* boron monophosphide, sheet: DFT-PBEsol VBM depth below vacuum 5.2 eV
* cadmium(II) fluoride, sheet: DFT-PBE VBM depth below vacuum 8.8 eV
* ordered WS1.5Se0.5, sheet, uniaxial Δa/a0 = +3%, with a the shortest lattice vector: DFT-r2SCAN (remark: doubtful) VBM depth below vacuum 5.5 eV
* HfSnSeS3, sheet, -0.8% uniaxial strain in its plane, at right angles to a shortest lattice vector: DFT-PBE VBM depth below vacuum 6.4 eV
* chromium oxide bromide, sheet, under an in-plane biaxial strain of +3%: HSEsol VBM depth below vacuum 7.3 eV
* SnBiSbTe4, sheet, uniaxial ΔL/L0 = +2% along the in-plane direction orthogonal to a shortest lattice vector: DFT-PBE VBM depth below vacuum 5.1 eV
* Bi2Te3, sheet, -0.5% biaxial strain in its plane: DFT-PBE VBM depth below vacuum 5.4 eV
* ScBiSb2Te6, sheet, under an in-plane biaxial strain of +1.5%: DFT-PBE (remark: doubtful) VBM depth below vacuum 4.9 eV